DFT results

Crystal & System & Method & Remark & Estimated asymptotic outward kinetic energy of HfCl$_{4}$ for an initial recoil energy of 3.963 eV [eV] \\
\hline
reconstructed clean monoclinic HfO$_{2}$(001) after O → 2 Cl replacement at a density of 5.7 per nm² & recoil ejection of HfCl2 from the surface, kick along the outward surface normal applied to HfCl$_{2}$ as a unit, 1 Hf-O and 2 Hf-Cl surface bonds, Hf 1.98 Å beneath the topmost atom, 1.06 nm² supercell, T = 0 K & r2SCAN molecular dynamics & not checked against measurements; may be off, as the trajectory didn't conserve energy well & 0.04 \\